Simulation summary

| Compound | Symmetry | System | Functional | Remark | Result |
|---|---|---|---|---|---|
| adsorbed layer of H atoms on Ir(211) | - | periodic surface cell of 1.09 square nanometres | rev-vdW-DF2 | - | Φ at 0.9 adsorbates per nm² 5.58 eV; q_Bader per adsorbate (average, 0.9 nm⁻²) -0.16 e; Φ at 5.5 adsorbates per nm² 5.71 eV; q_Bader per adsorbate (average, 5.5 nm⁻²) -0.14 e; Φ at 9.1 adsorbates per nm² 5.60 eV; q_Bader per adsorbate (average, 9.1 nm⁻²) -0.12 e |
| pseudomorphic Zn on TiN(111), with a full layer of O in the places of the next N | - | 2 monolayers | r²SCAN+rVV10 | an idealized termination | surface work function 4.58 eV; nearest-neighbor distance from the first layer to substrate O 2.03 angstrom; Bader charge per atom in the first layer 0.26 e; layer-resolved Hirshfeld spin moment per atom of the top layer, absolute value 0.00 Bohr magnetons |
| an adlayer of Al(CH3) on Ru(10-15) | - | 1.35 nm² cell | rev-vdW-DF2 | at best metastable in rev-vdW-DF2 | Φ at 7.4 adsorbates per nm² 4.50 eV; q_Bader per adsorbate (average, 7.4 nm⁻²) 1.02 e; Φ at 10.3 adsorbates per nm² 4.59 eV; q_Bader per adsorbate (average, 10.3 nm⁻²) 1.08 e |
| acac adlayer/NiAl(110) (Al/Ni termination) | - | 0.94 nm² cell, acac: acetylacetonate | rev-vdW-DF2 | - | Φ at 1.1 adsorbates per nm² 3.79 eV; q_Bader per adsorbate (average, 1.1 nm⁻²) -0.98 e; Φ at 2.1 adsorbates per nm² 3.28 eV; q_Bader per adsorbate (average, 2.1 nm⁻²) -1.01 e; Φ at 3.2 adsorbates per nm² 2.82 eV; q_Bader per adsorbate (average, 3.2 nm⁻²) -1.06 e |
| adsorbed SiCl on the (110) surface of tungsten | - | periodic surface cell of 1.14 square nanometres | rev-vdW-DF2 | - | Φ at 0.9 adsorbates per nm² 5.24 eV; q_Bader per adsorbate (average, 0.9 nm⁻²) -0.34 e; Φ at 3.5 adsorbates per nm² 5.61 eV; q_Bader per adsorbate (average, 3.5 nm⁻²) -0.31 e; Φ at 5.3 adsorbates per nm² 5.49 eV; q_Bader per adsorbate (average, 5.3 nm⁻²) -0.22 e |
| Al(100) slab, initially bare, with H surface coverage of 6.3 atoms per square nanometre | - | in-plane supercell area: 1.27 nm2 | RPBE//r²SCAN+rVV10 | r2SCAN+rVV10 missed its lab check on level shifts | surface work function 4.15 eV; work function change upon surface modification -0.08 eV |
| adlayer of EtCp on Ni-terminated δ-Ni2Si(100) (axes b < a < c) | - | periodic surface cell of 1.05 square nanometres | rev-vdW-DF2 | - | Φ at 3.8 adsorbates per nm² 4.09 eV; q_Bader per adsorbate (average, 3.8 nm⁻²) -0.37 e; Φ at 4.8 adsorbates per nm² 4.07 eV; q_Bader per adsorbate (average, 4.8 nm⁻²) -0.30 e |
| coherently strained Ta on Ir(100) | - | 2 ML | r²SCAN+rVV10 | - | surface work function 5.13 eV; nearest-neighbor distance from the first layer to substrate Ir 2.83 angstrom; Bader charge per atom in the first layer 0.71 e; layer-resolved Hirshfeld spin moment per atom of the top layer, absolute value 0.00 Bohr magnetons; d-band center of the top layer relative to the Fermi level 1.15 eV |
| Co (cobalt metal) | P6₃/mmc, No. 194 | freestanding [21̄1̄0]-oriented nanowire, 0.98 nm in diameter,, periodic cell containing 18 atoms | r²SCAN on rescaled PBEsol geometries | this method missed its lab check on elements' work functions | Φ 4.47 eV |
| CH₃C adsorbed on Co/Si-terminated CoSi(100) | - | periodic surface cell of 1.17 square nanometres | rev-vdW-DF2 | - | Φ at 7.7 adsorbates per nm² 3.62 eV; q_Bader per adsorbate (average, 7.7 nm⁻²) -1.19 e |
| an adlayer of PhEt on Mo(110) | - | 1.75 nm² cell, PhEt: ethylbenzene | rev-vdW-DF2 | a forced packing, past saturation | Φ at 2.9 adsorbates per nm² 3.25 eV; q_Bader per adsorbate (average, 2.9 nm⁻²) -0.97 e |
| coherently strained Rh on W(100) | - | coverage of 1 monolayer | r²SCAN+rVV10 | the slab's magnetism may be an artefact | surface work function 4.99 eV; nearest-neighbor distance from the first layer to substrate W 2.57 angstrom; Bader charge per atom in the first layer -0.68 e; layer-resolved Hirshfeld spin moment per atom of the top layer, absolute value 0.16 Bohr magnetons; d-band center of the top layer relative to the Fermi level -2.25 eV |
| adsorbed CH₂CHCHCH₂ on the (211) surface of rhodium | - | periodic surface cell of 1.07 square nanometres | rev-vdW-DF2 | at best metastable in rev-vdW-DF2; a forced packing, past saturation | Φ at 4.7 adsorbates per nm² 3.93 eV; q_Bader per adsorbate (average, 4.7 nm⁻²) -0.24 e |
| Si-terminated NbSi₂(101̄2) with an adlayer of CH₃ | - | periodic surface cell of 1.53 square nanometres | rev-vdW-DF2 | the surface itself rearranges | Φ at 6.5 adsorbates per nm² 3.54 eV; q_Bader per adsorbate (average, 6.5 nm⁻²) -0.69 e; Φ at 7.8 adsorbates per nm² 3.68 eV; q_Bader per adsorbate (average, 7.8 nm⁻²) -0.67 e; Φ at 9.1 adsorbates per nm² 3.57 eV; q_Bader per adsorbate (average, 9.1 nm⁻²) -0.65 e |
| CuAl₂ (copper dialuminide) | I4/mcm, No. 140 | isolated 0.8 nm thick (100) slab, 8-layer slab, Al-terminated on both sides, outermost Al–Al interlayer spacing 1.09 Å before relaxation, ordered F adlayer on the top surface at 3.5 atoms/nm² | PBEsol on rescaled r²SCAN geometries | this method missed its lab check on elements' work functions | work function Φ averaged over both faces 4.98 eV |
| Cu (copper) | Fm3̄m, No. 225 | isolated 0.62 nm thick (111) slab, 3 atomic layers thick, top surface covered by an ordered fluorine overlayer at 9 atoms nm⁻² | RPBE on rescaled r²SCAN geometries | this method missed its lab check on elements' work functions | work function Φ averaged over both faces 5.57 eV |
| SiH adlayer on the Si-terminated PtSi(011) surface (axes b < a < c) | - | periodic surface cell of 1.58 square nanometres | rev-vdW-DF2 | - | Φ at 12.0 adsorbates per nm² 4.42 eV; q_Bader per adsorbate (average, 12.0 nm⁻²) 0.18 e |
| an adlayer of atomic C on N-terminated ε-TaN(10-11) | - | 1.12 nm² cell | rev-vdW-DF2 | the surface itself rearranges; lies above a mixture of thinner and denser layers in rev-vdW-DF2 | Φ at 7.1 adsorbates per nm² 5.42 eV; q_Bader per adsorbate (average, 7.1 nm⁻²) -0.46 e |
| coherently strained Al on Rh(111) | - | 3 ML | r²SCAN+rVV10 | the slab's magnetism may be an artefact | surface work function 4.05 eV; nearest-neighbor distance from the first layer to substrate Rh 2.51 angstrom; layer-resolved Hirshfeld spin moment per atom of the top layer, absolute value 0.00 Bohr magnetons |
| (111) surface of nickel with one adatom | - | in-plane supercell area: 1.30 nm2 | r²SCAN+rVV10 | - | surface work function 4.60 eV |
| CoAl (cobalt monoaluminide) | Pm3̄m, No. 221 | freestanding [100]-oriented nanowire, 1.74 nm in diameter,, modeled as a periodic Al₃₀Co₃₀ cell of 60 atoms | r²SCAN on rescaled PBEsol geometries | this method missed its lab check on elements' work functions | Φ 4.30 eV |
| pseudomorphic Os on monolayer h-BN | - | 1 monolayer | r²SCAN+rVV10 | - | surface work function 5.98 eV; nearest-neighbor distance from the first layer to substrate N 3.61 angstrom; Bader charge per atom in the first layer 0.00 e; layer-resolved Hirshfeld spin moment per atom of the top layer, absolute value 0.61 Bohr magnetons; d-band center of the top layer relative to the Fermi level -1.68 eV |
| NiSi₂ (nickel disilicide) | Fm3̄m, No. 225 | isolated 0.38 nm thick (110) slab, number of atomic layers N = 2 | r²SCAN | this method missed its lab check on elements' work functions | Φ 4.47 eV |
| Al₃Sc (scandium trialuminide) | Pm3̄m, No. 221 | isolated 0.61 nm thick (100) slab, thickness 3 atomic layers, two Al-terminated surfaces, plus an ordered top-side N adlayer, areal density 6 at./nm² | r²SCAN | this method missed its lab check on elements' work functions | work function Φ averaged over both faces 4.35 eV |